Calculated properties

formula, symmetry, system, theory, DOS near EF (about ±0.2 eV) [states/eV per atom]
MAX-phase Mo₂GaC, -, shear strain of +6.75% between the [11̄00] and [112̄0] directions, DFT (LDA), 0.600
NiAgCuAl₅, P3m1, -, OFR2, 0.264